| formula | theory | remark | hopping barrier on the upper terrace [eV] | hopping barrier along the step's foot [eV] | barrier for descending the step by a hop, from its upper edge [eV] | Ehrlich-Schwoebel barrier by a hop (descent saddle less terrace saddle) [eV] | barrier for descending the step by exchange, from its upper edge [eV] | Ehrlich-Schwoebel barrier by exchange (descent saddle less terrace saddle) [eV] |
|---|---|---|---|---|---|---|---|---|
| a single Cu adatom at an A step (with a square microfacet) of Hf(0001) | r2SCAN+rVV10 | this method missed its lab check on barriers; the slab's magnetism may be an artefact | 0.135 | 0.452 | 0.721 | 0.639 | 0.899 | 0.816 |